DFT results

compound; space group; system; functional; remark; result
yttrium adatom on a free-standing trigonal-prismatic (2H) WS2 monolayer; -; -; rev-vdW-DF2; such values missed their lab check; "transition level above valence band (+2/+1) -0.01 eV; transition level below conduction band (+2/+1) 1.87 eV; transition level relative to the vacuum level (+2/+1) -5.94 eV"
CdI2-type HfS2; -; W in an interstitial position; r2SCAN+rVV10 with HSE06 band edges; "a lower state may be missing; not converged with the cell's size; spin-orbit coupling matters here, and is left out; less sure for a partly filled d or f shell; a charge may not be stable"; "transition level above valence band (+4/+3) 0.19 eV; transition level below conduction band (+4/+3) 1.67 eV"
rhombohedral YOF; R-3m; Mo on Y's site; DD-RSH-CAM; "less sure for a partly filled d or f shell; a charge may not be stable; the carriers may be the host's own; the host's gap may be too wide"; "transition level above valence band (-2/-3) 8.11 eV; transition level below conduction band (-2/-3) 0.42 eV; transition level above valence band (-3/-4) 8.18 eV; transition level below conduction band (-3/-4) 0.35 eV"
B-Ta2O5; -; Pt dopant on a Ta site; hybrid DFT (HSE06); "spin-orbit coupling matters here, and is left out; less sure for a partly filled d or f shell; a charge may not be stable; the host's gap is unsure"; "transition level above valence band (-1/-2) 3.64 eV; transition level below conduction band (-1/-2) 1.12 eV; transition level above valence band (-2/-3) 3.77 eV; transition level below conduction band (-2/-3) 0.99 eV"
h-BN; -; C dopant on a N site; r2SCAN+rVV10 with HSE06 band edges; "the host's gap may be too narrow; this method missed its lab check"; "transition level above valence band (0/-1) 2.56 eV; transition level below conduction band (0/-1) 2.96 eV"
Si on Se's site in free-standing monolayer 2H-MoSe2; -; -; dielectric-dependent range-separated hybrid r2SCAN; such values missed their lab check; "transition level above valence band (0/-1) 1.33 eV; transition level below conduction band (0/-1) 1.11 eV; transition level relative to the vacuum level (0/-1) -4.66 eV"
an adatom of Se on free-standing monolayer GeSe (puckered); -; -; r2SCAN+rVV10 + SOC; "one charge is never the lowest in HSE06 (negative U); such values missed their lab check"; "transition level above valence band (0/-1) 1.41 eV; transition level below conduction band (0/-1) 0.16 eV; transition level relative to the vacuum level (0/-1) -3.56 eV"
vacancy–adatom pair (V_Mo with an adjacent H adatom) in isolated single-layer 2H-MoTe2; -; -; hybrid DFT (HSE06); "the defect holds the carrier little better than the perfect sheet does; the same atoms are lower as another defect; such values missed their lab check"; "transition level above valence band (-1/-2) 1.59 eV; transition level below conduction band (-1/-2) -0.02 eV; transition level relative to the vacuum level (-1/-2) -3.63 eV"
alpha-Si3N4; -; Se dopant on a N site, Wyckoff 6c, CN = 3 (Si), d_avg = 1.73 Å; DD-RSH-CAM; "a charge may not be stable; the carriers may be the host's own; this method missed its lab check"; "transition level above valence band (-3/-4) 6.95 eV; transition level below conduction band (-3/-4) 0.30 eV"
Bi on Sn's site in free-standing monolayer 1T-SnSe2; -; -; dielectric-dependent range-separated hybrid r2SCAN; "the defect holds the carrier little better than the perfect sheet does; such values missed their lab check"; "transition level above valence band (+2/+1) -0.20 eV; transition level below conduction band (+2/+1) 2.56 eV; transition level relative to the vacuum level (+2/+1) -7.24 eV"
interstitial O in amorphous In-Ga-Zn oxide (In:Ga:Zn = 1:2:1); -; at a site where it rests at charge 0 as a peroxide ion, with O bonded to Ga at 1.97 Å, Zn at 2.06 Å, and O bonded to In at 2.15 Å, In at 2.16 Å; hybrid DFT (HSE06); "a learned potential made the glass; not checked against measurements, and a related check on crystals missed; one site in one model"; transition level above valence band (0/-2) 1.93 eV
ZrO2; Pca21; Ge on Zr's site; hybrid DFT (HSE06); the host's gap may be too narrow; "transition level above valence band (0/-2) 3.85 eV; transition level below conduction band (0/-2) 1.68 eV"
N on Se's site beside N on Se's site in the same plane in free-standing monolayer 2H-WSe2; -; -; r2SCAN+rVV10; such values missed their lab check; "transition level above valence band (0/-1) 0.86 eV; transition level below conduction band (0/-1) 0.84 eV; transition level relative to the vacuum level (0/-1) -4.48 eV; transition level above valence band (-1/-2) 1.77 eV; transition level below conduction band (-1/-2) -0.07 eV; transition level relative to the vacuum level (-1/-2) -3.57 eV"
O at an interstitial site in low-density amorphous InGaZnO4, ρ = 5.53 g cm⁻³; -; site hosting a peroxide anion at net defect charge 0, cation–O distances 1.87 Å (Ga) and 1.95 Å (Zn) for one atom, 1.96 and 2.19 Å (both Zn) for the other; DFT (r2SCAN); "a learned potential made the glass; not checked against measurements, and a related check on crystals missed; one site in one model; includes a lasting rearrangement of the glass"; transition level above valence band (0/-2) 0.60 eV
wurtzite GaN; -; Ag dopant on a Ga site, ground-state structure at each charge state q; hybrid DFT (HSE06); not checked against measurements; "transition level above valence band (-1/-2) 1.90 eV; pressure coefficient of the transition level's height above the valence band (-1/-2) 10 meV/GPa; pressure coefficient of the transition level's depth below the conduction band (-1/-2) 28 meV/GPa"
CuAu-I GaAlAs2; -; W dopant on an Al site, atomically ordered alloy; hybrid DFT (HSE06); "spin-orbit coupling matters here, and is left out; less sure for a partly filled d or f shell"; "transition level above valence band (+1/0) 1.09 eV; transition level below conduction band (+1/0) 0.75 eV; transition level above valence band (0/-1) 1.68 eV; transition level below conduction band (0/-1) 0.16 eV"